Computed values

crystal & case & method & remark & O 1s XPS binding energy shift (initial-state approximation) referenced to the mean of all O sites in the defect-free film [eV] & initial-state chemical shift of the O 1s XPS binding energy from the same atom's defect-free value [eV] \\
\hline
amorphous In-Ga-Zn oxide (In:Ga:Zn = 2:3:1) & O atom (bonded to 2 In and 2 Zn; 3.08 Å from the defect) at an O vacancy with one H 2.5 Å away (charge -1; as H on metal; the missing O was bonded to 2 Ga and 1 Zn; the metals nearest to the vacant site are Ga at 1.4 Å, Zn at 1.6 Å, Ga at 2.9 Å, Ga at 3.4 Å and Zn at 3.4 Å) & r2SCAN meta-GGA & not checked against measurements; a learned potential made the glass; metals trap two of the electrons, and in HSE06 such forms are almost never as stable as charge +1; without the cell's charged background, about 0.2 eV higher per unit of positive charge; with the core hole its sign may differ & -0.29 & 0.06 \\